Formula & Space group & Method & Formation enthalpy [eV/atom] \\
\hline
MgRuGe₂O₆ & No. 12 & MACE-MPA-0 (machine-learned potential) & -1.53 \\
magnesium lutetium hafnium oxide (MgLu₂HfO₆) & No. 148 & hybrid DFT (HSE06) & -3.45 \\
NiCu₂Al intermetallic & No. 216 & DFT (r2SCAN) & -0.27 \\
MgHfAu₄Zn₂ intermetallic & No. 123 & r²SCAN+SOC & -0.44 \\